Relaxed structures from a DFT study of one In atom on free-standing pristine monolayer 1H-MoS2, at 2% biaxial tension

They can include metastable forms and reference structures, such as a clean host or a free molecule. Learned potentials proposed many of the starting structures, and made any amorphous part.

A slab (InMo27S54, net moment 1 μB), relaxed in r2SCAN+rVV10:
82
Lattice="14.5613 8.407 0 -14.5613 8.407 0 0 0 17" pbc="T T F"
S -1.618 0.937 5.91
S 1.624 0.94 5.889
S -6.478 3.74 5.883
S -3.244 3.735 5.887
S 0.005 3.734 5.886
S 3.241 3.74 5.884
S 6.476 3.74 5.883
S -11.325 6.546 5.887
S -8.092 6.541 5.88
S -4.856 6.537 5.88
S -1.618 6.532 5.883
S 1.617 6.538 5.88
S 4.853 6.54 5.88
S 8.087 6.546 5.886
S 11.322 6.539 5.91
S -9.703 9.344 5.883
S -6.471 9.342 5.88
S -3.238 9.335 5.883
S -0.002 9.334 5.883
S 3.233 9.341 5.88
S 6.465 9.345 5.883
S 9.697 9.345 5.889
S -4.85 12.139 5.887
S -1.618 12.134 5.888
S 1.611 12.14 5.886
S 4.847 12.146 5.883
S 0 14.944 5.909
Mo 0.02 1.877 7.428
Mo 3.246 1.874 7.423
Mo -8.095 4.675 7.416
Mo -4.861 4.675 7.418
Mo -1.618 4.667 7.419
Mo 1.622 4.675 7.418
Mo 4.857 4.675 7.416
Mo 8.091 4.674 7.419
Mo -12.928 7.488 7.427
Mo -9.702 7.476 7.418
Mo -6.473 7.473 7.414
Mo -3.238 7.467 7.416
Mo 0 7.468 7.416
Mo 3.235 7.473 7.415
Mo 6.465 7.476 7.418
Mo 9.688 7.487 7.428
Mo 12.942 7.473 7.437
Mo -8.085 10.277 7.416
Mo -4.856 10.269 7.418
Mo -1.62 10.263 7.422
Mo 1.617 10.269 7.417
Mo 4.847 10.277 7.416
Mo 8.078 10.282 7.422
Mo 11.303 10.282 7.427
Mo -3.232 13.056 7.427
Mo -0.004 13.055 7.427
Mo 3.23 13.079 7.419
S 1.636 0.946 8.963
S -1.618 0.965 8.956
S -6.481 3.746 8.952
S -3.247 3.747 8.954
S 0.008 3.747 8.955
S 3.244 3.745 8.953
S 6.473 3.739 8.95
S -11.313 6.542 8.954
S -8.089 6.541 8.951
S -4.858 6.54 8.951
S -1.619 6.536 8.95
S 1.619 6.541 8.951
S 4.85 6.54 8.951
S 8.075 6.542 8.955
S 11.297 6.524 8.956
S -9.697 9.344 8.953
S -6.472 9.339 8.951
S -3.241 9.33 8.952
S 0.001 9.329 8.952
S 3.235 9.339 8.951
S 6.458 9.345 8.952
S 9.686 9.352 8.963
S -4.859 12.13 8.954
S -1.618 12.121 8.963
S 1.621 12.13 8.955
S 4.849 12.145 8.95
S 0.025 14.93 8.956
In 12.942 7.474 11.12

A slab (InMo27S54, net moment 1 μB), relaxed in r2SCAN+rVV10:
82
Lattice="14.5613 8.407 0 -14.5613 8.407 0 0 0 17" pbc="T T F"
S 1.623 0.936 5.875
S -3.247 3.736 5.862
S -0.001 3.732 5.864
S 3.244 3.736 5.862
S 6.476 3.738 5.859
S -8.094 6.539 5.859
S -4.859 6.536 5.857
S -1.62 6.531 5.86
S 1.617 6.531 5.86
S 4.856 6.535 5.857
S 8.091 6.539 5.859
S 11.322 6.535 5.865
S -9.701 9.342 5.861
S -6.469 9.34 5.858
S -3.238 9.333 5.857
S -0.001 9.328 5.859
S 3.235 9.333 5.857
S 6.467 9.34 5.857
S 9.698 9.342 5.861
S 12.936 9.343 5.875
S -4.85 12.139 5.86
S -1.616 12.13 5.86
S 1.614 12.13 5.86
S 4.847 12.139 5.86
S 8.082 12.145 5.859
S -0.001 14.932 5.877
S 3.237 14.942 5.865
Mo -0.001 1.876 7.401
Mo -4.863 4.673 7.395
Mo -1.622 4.666 7.397
Mo 1.62 4.666 7.397
Mo 4.86 4.673 7.395
Mo -9.705 7.473 7.397
Mo -6.474 7.472 7.393
Mo -3.239 7.466 7.393
Mo -0.001 7.463 7.393
Mo 3.237 7.466 7.392
Mo 6.471 7.471 7.392
Mo 9.702 7.473 7.397
Mo 12.932 7.466 7.4
Mo -11.305 10.282 7.4
Mo -8.083 10.276 7.395
Mo -4.853 10.27 7.392
Mo -1.62 10.262 7.395
Mo 1.618 10.261 7.395
Mo 4.85 10.27 7.392
Mo 8.08 10.276 7.395
Mo 11.303 10.282 7.4
Mo -0.001 13.046 7.399
Mo -6.468 13.078 7.393
Mo -3.232 13.068 7.396
Mo 3.23 13.068 7.397
Mo 6.466 13.078 7.393
Mo 1.627 15.872 7.4
S 1.627 0.938 8.926
S -3.251 3.744 8.93
S -0.001 3.74 8.935
S 3.249 3.744 8.93
S 6.478 3.739 8.928
S -8.09 6.538 8.929
S -4.859 6.538 8.928
S -1.621 6.535 8.928
S 1.618 6.535 8.928
S 4.856 6.538 8.928
S 8.087 6.538 8.928
S -9.691 9.341 8.931
S -6.467 9.339 8.927
S -3.24 9.332 8.928
S -0.001 9.326 8.928
S 3.237 9.332 8.927
S 6.464 9.339 8.927
S 9.689 9.341 8.931
S 12.932 9.345 8.926
S -4.853 12.137 8.927
S -1.621 12.122 8.931
S 1.619 12.122 8.931
S 4.85 12.136 8.927
S 8.081 12.146 8.928
S -3.246 14.938 8.933
S -0.001 14.927 8.923
S 3.243 14.938 8.933
In -0.001 16.799 11.143

A slab (InMo27S54, net moment 1 μB), relaxed in r2SCAN+rVV10:
82
Lattice="14.5613 8.407 0 -14.5613 8.407 0 0 0 17" pbc="T T F"
S -3.245 3.718 5.861
S -0.007 3.72 5.874
S 3.242 3.72 5.875
S -8.096 6.515 5.861
S -4.861 6.521 5.86
S -1.628 6.52 5.862
S 1.617 6.516 5.864
S 4.863 6.52 5.862
S 8.094 6.521 5.86
S -12.944 9.307 5.876
S -9.706 9.318 5.866
S -6.476 9.323 5.86
S -3.241 9.319 5.858
S -0.002 9.315 5.86
S 3.236 9.315 5.861
S 6.474 9.319 5.858
S 9.709 9.322 5.86
S 12.94 9.319 5.865
S -8.083 12.125 5.862
S -4.851 12.123 5.859
S -1.62 12.117 5.858
S 1.617 12.112 5.86
S 4.854 12.117 5.859
S 8.085 12.124 5.858
S -3.232 14.922 5.861
S 0.002 14.913 5.861
S 3.232 14.913 5.861
Mo -0.011 1.842 7.399
Mo -4.863 4.652 7.395
Mo -1.641 4.659 7.399
Mo 1.617 4.66 7.4
Mo 4.875 4.659 7.4
Mo -9.713 7.444 7.398
Mo 3.238 7.45 7.397
Mo -6.478 7.454 7.394
Mo -3.245 7.456 7.395
Mo -0.005 7.45 7.397
Mo 6.478 7.456 7.396
Mo 9.711 7.454 7.394
Mo -11.316 10.248 7.399
Mo 1.617 10.247 7.394
Mo -8.087 10.257 7.398
Mo -4.855 10.255 7.394
Mo -1.621 10.25 7.393
Mo 4.855 10.25 7.394
Mo 8.089 10.255 7.393
Mo 11.32 10.256 7.397
Mo -0.002 13.045 7.396
Mo 3.236 13.045 7.396
Mo -6.464 13.06 7.396
Mo -3.234 13.054 7.393
Mo 6.468 13.054 7.394
Mo 1.617 15.83 7.4
Mo -1.614 15.852 7.397
S -3.254 3.718 8.931
S -0.012 3.721 8.925
S 3.245 3.721 8.925
S -8.093 6.513 8.928
S -4.862 6.522 8.929
S -1.633 6.528 8.93
S 1.617 6.524 8.935
S 4.866 6.528 8.931
S 8.096 6.522 8.929
S -12.945 9.303 8.923
S -9.7 9.314 8.933
S -6.472 9.322 8.929
S -3.241 9.321 8.929
S -0.003 9.319 8.929
S 3.236 9.318 8.928
S 6.475 9.322 8.929
S 9.706 9.322 8.929
S 12.934 9.315 8.932
S -8.074 12.125 8.932
S -4.848 12.123 8.929
S -1.622 12.116 8.929
S 1.617 12.11 8.929
S 4.856 12.115 8.929
S 8.083 12.123 8.929
S -3.234 14.92 8.928
S -0.004 14.906 8.932
S 3.237 14.906 8.932
In 1.614 2.773 11.142

A slab (InMo27S54, net moment 1 μB), relaxed in r2SCAN+rVV10:
82
Lattice="14.5613 8.407 0 -14.5613 8.407 0 0 0 17" pbc="T T F"
S 0.493 14.659 6.815
S -1.73 1.214 6.94
S -3.229 4.028 6.883
S -11.086 6.447 6.934
S 7.805 6.372 6.875
S -7.982 6.502 6.948
S 4.761 6.471 6.949
S -4.826 6.633 6.949
S -1.588 6.649 6.948
S -8.188 12.05 6.946
S 1.797 12.007 6.946
S -6.415 3.716 6.961
S 3.193 3.695 6.96
S -0.003 3.79 6.959
S 1.597 6.54 6.952
S 11.015 6.458 6.951
S -12.909 9.302 6.98
S -9.696 9.285 6.959
S -6.476 9.34 6.952
S 3.291 9.277 6.951
S 6.496 9.295 6.96
S 9.76 9.286 7.004
S -3.213 9.401 6.959
S 0.027 9.372 6.957
S -4.937 12.102 6.959
S 4.966 12.075 6.952
S -1.58 12.206 6.994
Mo 0.036 1.944 8.499
Mo -3.247 2.337 8.498
Mo -8.004 4.637 8.497
Mo 4.79 4.61 8.498
Mo 1.6 4.685 8.498
Mo -4.84 4.787 8.498
Mo -1.609 4.815 8.498
Mo 9.255 7.209 8.498
Mo -12.619 7.37 8.499
Mo -9.571 7.411 8.498
Mo 3.209 7.429 8.498
Mo 6.351 7.398 8.497
Mo -6.432 7.498 8.498
Mo 0.018 7.522 8.498
Mo -3.207 7.551 8.498
Mo 11.473 8.267 8.499
Mo -11.315 10.234 8.499
Mo -8.114 10.222 8.498
Mo 1.706 10.205 8.497
Mo 4.908 10.216 8.497
Mo -4.874 10.268 8.498
Mo -1.589 10.316 8.498
Mo 8.1 10.254 8.498
Mo 0.235 12.922 8.498
Mo -6.624 12.985 8.498
Mo -3.343 13.019 8.498
Mo 3.39 12.994 8.497
In -0.757 15.825 8.505
S -6.415 3.716 10.034
S 3.194 3.696 10.037
S -0.004 3.791 10.038
S -7.982 6.501 10.047
S 1.597 6.54 10.044
S 4.761 6.472 10.047
S 11.013 6.458 10.046
S -4.826 6.633 10.046
S -1.588 6.649 10.048
S -12.908 9.302 10.018
S -9.695 9.284 10.037
S -6.476 9.339 10.044
S 3.292 9.277 10.044
S 6.496 9.295 10.034
S 9.76 9.287 9.992
S -3.213 9.401 10.037
S 0.028 9.373 10.038
S -8.188 12.05 10.05
S 1.798 12.006 10.049
S -4.938 12.102 10.037
S 4.966 12.074 10.042
S -1.58 12.206 10.002
S -1.731 1.216 10.058
S -3.23 4.029 10.113
S -11.084 6.446 10.061
S 7.805 6.372 10.12
S 0.498 14.656 10.185

A slab (InMo27S54, net moment 1 μB), relaxed in r2SCAN+rVV10:
82
Lattice="14.5613 8.407 0 -14.5613 8.407 0 0 0 17" pbc="T T F"
S -1.693 1.448 6.283
S 0.419 14.577 6.287
S -12.837 9.375 6.515
S 3.262 3.772 6.616
S -3.292 3.9 6.615
S 0.043 3.903 6.559
S -11.157 6.49 6.603
S 4.812 6.535 6.646
S 7.96 6.459 6.576
S -9.644 9.331 6.644
S 9.622 9.445 6.576
S -6.486 3.754 6.696
S -8.036 6.528 6.69
S -4.858 6.587 6.699
S -1.622 6.608 6.672
S 1.627 6.599 6.655
S -6.458 9.34 6.706
S 3.271 9.334 6.69
S -3.244 9.358 6.73
S 0.007 9.354 6.711
S 6.466 9.363 6.682
S 1.731 12.025 6.664
S -8.076 12.128 6.685
S 4.909 12.127 6.689
S -4.81 12.147 6.811
S -1.661 12.133 6.791
S -3.254 14.92 7.111
In -0.999 16.198 7.24
Mo 0.08 2.005 8.004
Mo -12.801 7.456 8.03
Mo -3.293 2.015 8.09
Mo 9.451 7.589 8.054
Mo -11.297 10.286 8.121
Mo -8.069 4.674 8.244
Mo -4.865 4.72 8.22
Mo -1.613 4.72 8.162
Mo 1.636 4.719 8.157
Mo 4.844 4.673 8.188
Mo 8.057 4.666 8.246
Mo -9.658 7.464 8.197
Mo -6.468 7.479 8.248
Mo -3.234 7.488 8.245
Mo 0.014 7.482 8.221
Mo 3.241 7.473 8.216
Mo 6.412 7.461 8.176
Mo 1.673 10.24 8.242
Mo -8.089 10.269 8.221
Mo 4.874 10.273 8.235
Mo 8.099 10.291 8.222
Mo 0.104 12.95 8.16
Mo 3.295 13.06 8.201
Mo -4.882 10.244 8.28
Mo -1.605 10.249 8.274
Mo -3.259 12.981 8.487
Mo 11.696 7.487 9.288
S -0.031 14.951 9.481
S -1.612 1.086 9.559
S -12.952 9.333 9.567
S 0.027 3.748 9.655
S 3.223 3.723 9.692
S -3.228 3.781 9.705
S -1.6 6.532 9.749
S 1.629 6.532 9.745
S 4.84 6.522 9.743
S -11.324 6.559 9.692
S 8.04 6.577 9.703
S -9.735 9.349 9.718
S 6.486 9.32 9.743
S -6.451 3.735 9.773
S 6.426 3.735 9.756
S -8.086 6.543 9.778
S -4.85 6.552 9.785
S -6.513 9.323 9.796
S -3.238 9.322 9.809
S 0.038 9.312 9.783
S 3.274 9.319 9.781
S 9.85 9.276 9.762
S -1.454 12.071 9.812
S 1.688 12.126 9.754
S 4.876 12.144 9.772
S -4.984 12.049 9.851
S -3.212 14.256 10.717
